Measurements on HfSi2 (Cmcm) find a density of 8.03 g/cm³ (theoretical density). DFT (r2SCAN) predicts that HfSi$_{2}$ (hafnium disilicide) (P6$_{4}$22) has a density ρ of 8.11 g/cm3, an energy above the convex hull of competing phases of 112 meV per atom, an E$_{coh}$ per atom of 5.69 eV atom⁻¹ and an electronic DOS g(E$_{F}$) of 0.33 per eV per atom.
rev-vdW-DF2 gives Ne$_{63}$Ag (Fm$\bar{3}$m) a density ρ of 1.54 g/cm3 and an energy above the convex hull of competing phases of 44 meV per atom.
DFT (r2SCAN) predicts that B2 CoGa (Pm-3m) has a density ρ of 9.17 g/cm3, an energy above the convex hull of competing phases of -10 meV per atom, an E$_{coh}$ per atom of 3.97 eV atom⁻¹ and an electronic DOS g(E$_{F}$) of 0.31 per eV per atom.
r2SCAN+U+rVV10 predicts that In$_{3}$CrO$_{6}$ (Ia$\bar{3}$) has a density ρ of 6.71 g/cm3 and an energy above the convex hull of competing phases of 32 meV per atom.
DFT (r2SCAN) gives Ag$_{2}$GaAlS$_{4}$ (I$\bar{4}$) a density ρ of 4.28 g/cm3, an energy above the convex hull of competing phases of 1 meV per atom and an E$_{coh}$ per atom of 3.77 eV atom⁻¹.
r2SCANh predicts that Y$_{6}$GaSe$_{5}$ (C2/m) has a density ρ of 5.67 g/cm3 and an energy above the convex hull of competing phases of -6 meV per atom.
r2SCAN+rVV10 predicts that BiGaO$_{3}$ (R3c) has a density ρ of 9.05 g/cm3, an energy above the convex hull of competing phases of 27 meV per atom and an E$_{coh}$ per atom of 4.52 eV atom⁻¹.
DFT (r2SCAN) gives Zr$_{8}$C$_{2}$N$_{3}$ (C2/m) a density ρ of 6.64 g/cm3, an energy above the convex hull of competing phases of 97 meV per atom, an E$_{coh}$ per atom of 6.99 eV atom⁻¹ and an electronic DOS g(E$_{F}$) of 0.48 per eV per atom.
r2SCAN+rVV10 gives La$_{2}$Pt$_{4}$ZnSi$_{3}$ (P$\bar{4}$m2) a density ρ of 10.96 g/cm3, an energy above the convex hull of competing phases of -11 meV per atom, an E$_{coh}$ per atom of 6.03 eV atom⁻¹ and an electronic DOS g(E$_{F}$) of 0.49 per eV per atom.
DFT (r2SCAN) predicts that Mg$_{56}$SnSi$_{7}$N$_{48}$ (F222) has a density ρ of 3.04 g/cm3, an energy above the convex hull of competing phases of 99 meV per atom and an E$_{coh}$ per atom of 4.15 eV atom⁻¹.
DFT (r2SCAN) gives AgMg2F5 (Cmcm) a density ρ of 4.22 g/cm3, an energy above the convex hull of competing phases of 51 meV per atom and an E$_{coh}$ per atom of 4.46 eV atom⁻¹.
DFT (r2SCAN) predicts that Ag$_{16}$Mg$_{7}$CdGe$_{8}$O$_{32}$ (I$\bar{4}$) has a density ρ of 5.79 g/cm3, an energy above the convex hull of competing phases of 47 meV per atom and an E$_{coh}$ per atom of 4.23 eV atom⁻¹.
DFT (r2SCAN) predicts that ZnMn$_{2}$WO$_{6}$ (R3) has a density ρ of 6.79 g/cm3, an energy above the convex hull of competing phases of 55 meV per atom and an E$_{coh}$ per atom of 5.33 eV atom⁻¹.
DFT (r2SCAN) gives KGe$_{3}$P$_{3}$ (Pmc2$_{1}$) a density ρ of 3.23 g/cm3, an energy above the convex hull of competing phases of -3 meV per atom and an E$_{coh}$ per atom of 3.49 eV atom⁻¹.
DFT (r2SCAN) predicts that RuNbO$_{4}$ (C2/m) (without spin polarization) has a density ρ of 6.43 g/cm3, an E$_{coh}$ per atom of 6.04 eV atom⁻¹ and an electronic DOS g(E$_{F}$) of 0.562 per eV per atom.
r2SCAN+rVV10 predicts that Hg$_{7}$Cd$_{8}$TaSe$_{8}$S$_{8}$ (P1) has a density ρ of 6.46 g/cm3, an energy above the convex hull of competing phases of 141 meV per atom, an E$_{coh}$ per atom of 2.65 eV atom⁻¹ and an electronic DOS g(E$_{F}$) of 0.07 per eV per atom.
Experimentally, FeO (Fm-3m) has a density of 5.8 g/cm³ (293 K). r2SCAN+U predicts that FeO (iron(II) oxide) (I$\bar{4}$m2) has a density ρ of 4.98 g/cm3 and an energy above the convex hull of competing phases of 69 meV per atom.
Measurements on Zn2SiO4 (willemite, R-3) find a density of 3.9 g/cm³. DFT (r2SCAN) predicts that zinc silicate phase II has a density ρ of 4.67 g/cm3, an energy above the convex hull of competing phases of 15 meV per atom and an E$_{coh}$ per atom of 4.96 eV atom⁻¹.
DFT (r2SCAN) predicts that Ba$_{2}$LuNbO$_{6}$ (Fm$\bar{3}$m) has a density ρ of 7.19 g/cm3, an energy above the convex hull of competing phases of -85 meV per atom and an E$_{coh}$ per atom of 6.60 eV atom⁻¹.
r2SCAN+rVV10 predicts that AgMgInSe$_{3}$ (I$\bar{4}$2d) has a density ρ of 4.96 g/cm3, an energy above the convex hull of competing phases of 13 meV per atom and an E$_{coh}$ per atom of 3.43 eV atom⁻¹.
r2SCAN+rVV10 gives Ti$_{2}$V$_{2}$C$_{3}$ (C2/m) a density ρ of 5.17 g/cm3, an energy above the convex hull of competing phases of -7 meV per atom, an E$_{coh}$ per atom of 6.95 eV atom⁻¹ and an electronic DOS g(E$_{F}$) of 0.38 per eV per atom.
DFT (r2SCAN) predicts that Cs$_{24}$LaPr$_{7}$Sb$_{16}$O$_{48}$ (P$\bar{3}$m1) has a density ρ of 5.20 g/cm3 and an energy above the convex hull of competing phases of 0 meV per atom.
rev-vdW-DF2 predicts that TiGeTe$_{4}$ (Cmc2$_{1}$) has a density ρ of 6.24 g/cm3 and an energy above the convex hull of competing phases of 16 meV per atom.
DFT (r2SCAN) predicts that BaSi$_{2}$O$_{2}$N$_{2}$ (Pbcn) has a density ρ of 4.53 g/cm3, an energy above the convex hull of competing phases of -6 meV per atom and an E$_{coh}$ per atom of 6.08 eV atom⁻¹.